Computed values

MgZnO2 in P-4m2, neutral Mg vacancy, 32-atom cell | DFT-LDA | net spin moment of the cell: 2 μB | largest spin moment on one atom: 0.240 μB
ordered Na$_{0.5}$Li$_{0.5}$Ta$_{0.5}$Nb$_{0.5}$O$_{3}$ in C2 | DFT (PBEsol) | hole mass (harmonic mean over directions): 1.881 m_e
Ni$_{2}$PrB$_{2}$C in I4/mmm | DFT (PBEsol) | volume: 10.8 Å³ per atom
ordered W$_{0.5}$Mo$_{0.5}$Se$_{2}$ in Pmma, free-standing 2D crystal, 1 monolayer | DFT (PBE) | ionization potential: 5.19 eV
chromium(III) oxychloride in Pmmn | LDA+U | largest spin moment on one atom: 2.913 μB
Sn$_{5}$SiGe$_{6}$ in P31m | HSE06 hybrid DFT | calculated widest gap near the Fermi level: 0.247 eV | calculated gap between filled and empty levels: 0.247 eV
Pd$_{3}$Sb$_{2}$Se$_{2}$ in C2/m | RPBE | energy of formation: -0.33 eV per atom
ordered Ge$_{1.5}$Si$_{1.5}$N$_{4}$ in C2, Al substitutional on Si (Al$_\text{Si}$) (site 2 of 2), 1/6 substitution | LAK | net spin moment of the cell: 1 μB | largest spin moment on one atom: 0.102 μB
Li4AgCuSb2 in R3m, (11-20) surface, 11.5 Å film | DFT (PBE) | mean distance to the nearest neighbour: 2.665 Å | distance between the film's outermost nuclei: 9.979 Å | shortest distance between two atoms: 2.510 Å
ZnPbS$_{2}$ in P6$_{3}$mc | rev-vdW-DF2 | lattice constant a: 3.891 Å | lattice constant c: 14.70 Å
CoGa2O4 in I41/amd, Al substituting for Co, 1 in 4 | DFT (PBE) | lattice constant a: 5.954 Å | lattice constant c: 8.480 Å | mean distance from the doped site to its 4 nearest neighbours: 1.840 Å | change in volume per atom: -0.280 %
ordered ScIn$_{0.5}$Al$_{0.5}$O$_{3}$ in R3, neutral native O interstitial (O$_\text{i}$), 40-atom supercell | DFT (PBE) | largest shift of a host atom: 0.644 Å